Simulation summary

Task: estimate the GGA-PBE result for Ba2CrOsO6 in Fm-3m.
Answer: ρ_calc 7.94 g/cm³, decomposition energy (negative if stable) 129 meV atom⁻¹ and cohesive energy E_c 5.57 eV per atom

Task: estimate the r²SCAN result for orthorhombic Ag7O11N in Fmm2.
Answer: ρ_calc 6.50 g/cm³, decomposition energy (negative if stable) 2 meV atom⁻¹, cohesive energy E_c 3.13 eV per atom and electronic density of states at the Fermi level N(E_F) 0.40 per eV per atom

Q: What does rev-vdW-DF2 give for tetragonal PbO in I4/mmm?
A: The ρ_calc is 6.78 g/cm³ and the decomposition energy (negative if stable) is 47 meV atom⁻¹.
Experiment gives PbO (phase not stated) a density of 9.14 g/cm³ (298 K).

Q: What does PBE+U give for triclinic VCr2O5 in P-1?
A: The ρ_calc is 4.72 g/cm³.

Task: estimate the GGA-PBE result for cubic TlF in I-43m.
Answer: ρ_calc 8.92 g/cm³, decomposition energy (negative if stable) 101 meV atom⁻¹ and cohesive energy E_c 3.22 eV per atom
As measured, TlF (Pbcm) has a density of 8.4 g/cm³ and a cohesive energy of 582 kJ/mol (heats of formation).

Task: estimate the r2SCAN+rVV10 result for TiTaTe4 in P2/m.
Answer: ρ_calc 7.46 g/cm³, decomposition energy (negative if stable) 16 meV atom⁻¹, cohesive energy E_c 4.49 eV per atom and electronic density of states at the Fermi level N(E_F) 0.54 per eV per atom

Q: What does r2SCAN+U give for CdMn3O6 in R-3?
A: The ρ_calc is 5.72 g/cm³ and the decomposition energy (negative if stable) is 40 meV atom⁻¹.

Task: estimate the r²SCAN result for MoMnSi in Amm2.
Answer: ρ_calc 7.78 g/cm³, decomposition energy (negative if stable) 142 meV atom⁻¹, cohesive energy E_c 4.73 eV per atom and electronic density of states at the Fermi level N(E_F) 0.49 per eV per atom

Q: What does GGA-PBE give for cubic Bi2LiNa3K2 in Pn-3m?
A: The ρ_calc is 3.94 g/cm³, the decomposition energy (negative if stable) is 32 meV atom⁻¹, the cohesive energy E_c is 1.85 eV per atom and the electronic density of states at the Fermi level N(E_F) is 0.002 per eV per atom.

Task: estimate the r2SCAN+rVV10 result for triclinic Nb3TaHf4O18 in P1 (spin-restricted).
Answer: ρ_calc 9.15 g/cm³ and cohesive energy E_c 7.50 eV per atom

Task: estimate the r2SCAN+rVV10 result for rhombohedral BiTlSbTe2 in R-3m.
Answer: ρ_calc 7.86 g/cm³, decomposition energy (negative if stable) 53 meV atom⁻¹ and cohesive energy E_c 2.76 eV per atom

Q: What does GGA-PBE give for tetragonal Mn2N in P4/nmm?
A: The ρ_calc is 6.92 g/cm³, the decomposition energy (negative if stable) is 56 meV atom⁻¹, the cohesive energy E_c is 4.58 eV per atom and the electronic density of states at the Fermi level N(E_F) is 0.64 per eV per atom.
In experiments on Mn2N (phase not stated), the density is 6.51 g/cm³ (X-ray).